Simulation summary

formula; system; theory; shortest Au–N bond length, q = -2 [Å]; Au displacement from the ideal lattice site, charge state -2 [Å]; shortest Au–N bond length, q = -3 [Å]; Au displacement from the ideal lattice site, charge state -3 [Å]
β-silicon nitride; Au substituting for Si; HSE06; 2.02; 0.26; 2.01; 0.59